Computed values

With r2SCAN+rVV10, we obtain for a cubic CoSi2(111)/orthorhombic Sc2Te3(001) junction a minimum interfacial distance of 2.54 Å and an interface dipole of 0.651 eV.

With r2SCAN+rVV10, we obtain for Fm-3m LiI(110) on Pn-3m Cu2O(110) a minimum interfacial distance of 1.84 Å and an interface dipole of 0.205 eV.